First-principles data

| Formula | Symmetry | System | Functional | Remark | Result |
|---|---|---|---|---|---|
| trigonal AlFe2 | P-3m1, No. 164 | - | PBEsol | - | electronic density of states near the Fermi level (within about 0.2 eV) 0.591 states/eV per atom; average vF 4.354 10⁵ m/s; degree of spin polarisation around EF -14.09 %; GH 82.46 GPa; aggregate Young's modulus Y (VRH) 213.0 GPa; elastic stiffness constant C11 326.7 GPa |
| CaPtGa2 | Cmcm | (010) surface, 5.0 Å film | r²SCAN+SOC | doubtful | electronic density of states near the Fermi level (within about 0.2 eV) 0.728 states/eV per atom |
| tetragonal MnCaSb2 | P4/nmm, No. 129 | (100) surface, 8.6 Å film | r²SCAN | not the ground state | electronic density of states near the Fermi level (within about 0.2 eV) 0.490 states/eV per atom; degree of spin polarisation around EF 37.38 %; max. atomic spin moment ms 3.518 μB |
| tetragonal Sc5As4Se | I4/m, No. 87 | (110) surface, 6.0 Å film | r²SCAN | - | electronic density of states near the Fermi level (within about 0.2 eV) 0.391 states/eV per atom |
| monoclinic Zn2IrY8 | C2/m, No. 12 | (110) surface, 9.6 Å film | HSE12s | - | electronic density of states near the Fermi level (within about 0.2 eV) 0.924 states/eV per atom |
| tetragonal Au4Nb | I4/m, No. 87 | (100) surface, 9.6 Å film | r²SCAN | - | electronic density of states near the Fermi level (within about 0.2 eV) 0.658 states/eV per atom |
| Bf-titanium monoboride | - | - | rMS-RPBEl | - | electronic density of states near the Fermi level (within about 0.2 eV) 0.491 states/eV per atom; average vF 4.043 10⁵ m/s |
| orthorhombic PdCa3 | Pnma, No. 62 | (100) surface, 7.7 Å film | HSE06 | doubtful | electronic density of states near the Fermi level (within about 0.2 eV) 0.693 states/eV per atom |
| Ti4CoCu3 | I4mm | - | HSE06 | - | electronic density of states near the Fermi level (within about 0.2 eV) 0.547 states/eV per atom |
| tetragonal Ni3Rh4Ge | I4/mmm, No. 139 | (100) surface, 5.7 Å film | PBEsol | - | electronic density of states near the Fermi level (within about 0.2 eV) 1.704 states/eV per atom; degree of spin polarisation around EF -19.59 %; max. atomic spin moment ms 0.631 μB |
| Ba2CuZn | R3m | (11-20) surface, 6.7 Å film | HSE06 | doubtful | electronic density of states near the Fermi level (within about 0.2 eV) 0.830 states/eV per atom |
| tetragonal PtTiBa | P4/nmm, No. 129 | - | r²SCAN | - | electronic density of states near the Fermi level (within about 0.2 eV) 1.209 states/eV per atom |
| tetragonal CrHf2Si2 | P4/mbm, No. 127 | (100) surface, 16.0 Å film | PBEsol | - | electronic density of states near the Fermi level (within about 0.2 eV) 0.551 states/eV per atom; degree of spin polarisation around EF -14.64 %; max. atomic spin moment ms 2.093 μB |
| NiCuMg2Ge2 | - | (010) slab, about 12 Å thick ({001} on the underlying tetragonal axes), with Cd for the outermost Mg | HSE06 | - | electronic density of states near the Fermi level (within about 0.2 eV) 0.394 states/eV per atom |
| tetragonal AlV3 | P4/mmm, No. 123 | (110) surface, 6.5 Å film | LDA | - | electronic density of states near the Fermi level (within about 0.2 eV) 1.231 states/eV per atom |
| tetragonal Au2Ti | I4/mmm, No. 139 | (101) surface, 12.7 Å film | vdW-DF2 | - | electronic density of states near the Fermi level (within about 0.2 eV) 0.797 states/eV per atom; degree of spin polarisation around EF 24.53 %; max. atomic spin moment ms 0.524 μB |
| Zr3C2 | R-3m | (11-20) surface, 9.9 Å film | LDA | - | electronic density of states near the Fermi level (within about 0.2 eV) 0.683 states/eV per atom |
| rhombohedral Pd3Pt2Y | R-3m, No. 166 | (0001) surface, 21.1 Å film | HSE06 | - | electronic density of states near the Fermi level (within about 0.2 eV) 0.405 states/eV per atom |
| hexagonal Ir3Ti | P63/mmc, No. 194 | - | r²SCAN+SOC | - | electronic density of states near the Fermi level (within about 0.2 eV) 0.832 states/eV per atom |
| monoclinic Ta2HfTe6 | C2/m, No. 12 | two-dimensional crystal, 1 layer | HSE06+D3(BJ) | - | electronic density of states near the Fermi level (within about 0.2 eV) 0.437 states/eV per atom |
| Ag8Au3 | - | (100) slab, about 9 Å thick ({510} on the underlying cubic axes), with Zn for the outermost Ag | r²SCAN | - | electronic density of states near the Fermi level (within about 0.2 eV) 0.273 states/eV per atom |
| tetragonal PtFeTi2 | P4/mmm, No. 123 | (110) surface, 8.1 Å film | PBEsol | - | electronic density of states near the Fermi level (within about 0.2 eV) 0.911 states/eV per atom |
| tetragonal Rh2LaB2N | I4/mmm, No. 139 | (100) surface, 9.7 Å film | r²SCAN | - | electronic density of states near the Fermi level (within about 0.2 eV) 0.259 states/eV per atom |
| tetragonal Al3Ag | P4/nmm, No. 129 | - | r²SCAN+D4 | - | electronic density of states near the Fermi level (within about 0.2 eV) 0.330 states/eV per atom |